[r²SCAN+rVV10] Sc5C [R-3m]: crystallographic density Dx = 3.05 g/cm^3, formation energy ΔEcp relative to the most competing phases = 38 meV atom⁻¹, E_coh = 5.05 eV atom⁻¹, DOS at the Fermi level = 0.71 per eV per atom
[r2SCAN meta-GGA] hexagonal Ir19La5P12 [P-62m]: crystallographic density Dx = 13.76 g/cm^3, formation energy ΔEcp relative to the most competing phases = 42 meV atom⁻¹, E_coh = 6.28 eV atom⁻¹, DOS at the Fermi level = 0.40 per eV per atom
[r2SCAN meta-GGA] perovskite KZnF3 [Pm-3m]: crystallographic density Dx = 4.04 g/cm^3, formation energy ΔEcp relative to the most competing phases = -22 meV atom⁻¹, E_coh = 3.81 eV atom⁻¹; vs expt.: density 4.02 g/cm³ (perovskite)
[r²SCAN+rVV10] monoclinic GeNbTe6 [P2_1/m], no spin: crystallographic density Dx = 6.63 g/cm^3, E_coh = 3.36 eV atom⁻¹, DOS at the Fermi level = 0.409 per eV per atom
[DFT-LDA] C40 CrSi2 [P6222]: crystallographic density Dx = 5.28 g/cm^3, formation energy ΔEcp relative to the most competing phases = 13 meV atom⁻¹; vs expt.: density 4980 kg/m³ (hexagonal)
[r²SCAN+rVV10] orthorhombic MgBa2Te3 [Pnma]: crystallographic density Dx = 5.08 g/cm^3, formation energy ΔEcp relative to the most competing phases = -7 meV atom⁻¹, E_coh = 4.06 eV atom⁻¹
[r²SCAN+rVV10] monoclinic MgNa2SiO4 [Pc]: crystallographic density Dx = 2.71 g/cm^3, formation energy ΔEcp relative to the most competing phases = -2 meV atom⁻¹, E_coh = 5.23 eV atom⁻¹
[r²SCAN+rVV10] Sr2H3I [P-3m1]: crystallographic density Dx = 4.32 g/cm^3, formation energy ΔEcp relative to the most competing phases = -3 meV atom⁻¹, E_coh = 3.09 eV atom⁻¹
[r2SCAN meta-GGA] monoclinic V8N [C2/m]: crystallographic density Dx = 6.24 g/cm^3, formation energy ΔEcp relative to the most competing phases = 28 meV atom⁻¹, E_coh = 5.04 eV atom⁻¹, DOS at the Fermi level = 1.01 per eV per atom
[r²SCAN+U+rVV10] tetragonal NiBi2O6 [P4_2/mnm]: crystallographic density Dx = 8.47 g/cm^3, formation energy ΔEcp relative to the most competing phases = 17 meV atom⁻¹
[r2SCAN meta-GGA] cubic GaSc3O6 [Ia-3]: crystallographic density Dx = 4.38 g/cm^3, E_coh = 6.57 eV atom⁻¹
[r2SCAN meta-GGA] HfN [P63/mmc]: crystallographic density Dx = 13.75 g/cm^3, formation energy ΔEcp relative to the most competing phases = -61 meV atom⁻¹, E_coh = 7.49 eV atom⁻¹, DOS at the Fermi level = 0.10 per eV per atom; vs expt.: HfN (NaCl type, Fm-3m): cohesive energy 8.03 eV per atom; HfN (cubic, Fm-3m): density 13.8 g/cm³ (298 K)
[r²SCAN+rVV10] post-perovskite MgNaF3: crystallographic density Dx = 3.22 g/cm^3, formation energy ΔEcp relative to the most competing phases = 26 meV atom⁻¹, E_coh = 4.64 eV atom⁻¹; vs expt.: MgNaF3 (orthorhombic perovskite, Pnma): density 3.058 g/cm³ (298 K)
[r²SCAN+rVV10] monoclinic BaPtP2O8 [C2/m]: crystallographic density Dx = 5.45 g/cm^3, formation energy ΔEcp relative to the most competing phases = -4 meV atom⁻¹, E_coh = 5.45 eV atom⁻¹
[r2SCAN meta-GGA] orthorhombic CsTeF5 [Pnma]: crystallographic density Dx = 4.22 g/cm^3, formation energy ΔEcp relative to the most competing phases = -51 meV atom⁻¹, E_coh = 3.63 eV atom⁻¹; vs expt.: density 4.12 g/cm³ (orthorhombic, single crystal, measured density)
[r²SCAN+rVV10] monoclinic TiZr4Pb5O15 [Cm]: crystallographic density Dx = 7.90 g/cm^3, formation energy ΔEcp relative to the most competing phases = 30 meV atom⁻¹, E_coh = 6.21 eV atom⁻¹
[r2SCAN meta-GGA] rhombohedral BiNaS2 [R-3m]: crystallographic density Dx = 5.14 g/cm^3, formation energy ΔEcp relative to the most competing phases = -95 meV atom⁻¹, E_coh = 3.20 eV atom⁻¹
[r2SCAN meta-GGA] orthorhombic Ga2Mg4Ac [Cmmm]: crystallographic density Dx = 4.62 g/cm^3, formation energy ΔEcp relative to the most competing phases = 6 meV atom⁻¹, E_coh = 2.64 eV atom⁻¹, DOS at the Fermi level = 0.41 per eV per atom
[r2SCAN meta-GGA] tetragonal AgRuY2 [P4/mmm]: crystallographic density Dx = 7.38 g/cm^3, formation energy ΔEcp relative to the most competing phases = -34 meV atom⁻¹, E_coh = 4.75 eV atom⁻¹, DOS at the Fermi level = 0.53 per eV per atom
[r²SCAN+D4] rhombohedral Sb8Te9 [R-3m]: crystallographic density Dx = 6.32 g/cm^3, formation energy ΔEcp relative to the most competing phases = -1 meV atom⁻¹, DOS at the Fermi level = 0.01 per eV per atom
[r2SCAN meta-GGA] orthorhombic Al2GeO6H2 [Pna2_1]: crystallographic density Dx = 3.99 g/cm^3, E_coh = 5.29 eV atom⁻¹
[r2SCAN meta-GGA] tetragonal InBa2O3Cl [P4/nmm]: crystallographic density Dx = 5.80 g/cm^3, formation energy ΔEcp relative to the most competing phases = -32 meV atom⁻¹, E_coh = 4.90 eV atom⁻¹
[r2SCAN meta-GGA] Tl3AsO4 [P63]: crystallographic density Dx = 7.25 g/cm^3, formation energy ΔEcp relative to the most competing phases = -91 meV atom⁻¹, E_coh = 3.72 eV atom⁻¹
[r2SCAN meta-GGA] rhombohedral Ti2CN [R-3m]: crystallographic density Dx = 5.16 g/cm^3, formation energy ΔEcp relative to the most competing phases = 8 meV atom⁻¹, E_coh = 6.94 eV atom⁻¹, DOS at the Fermi level = 0.33 per eV per atom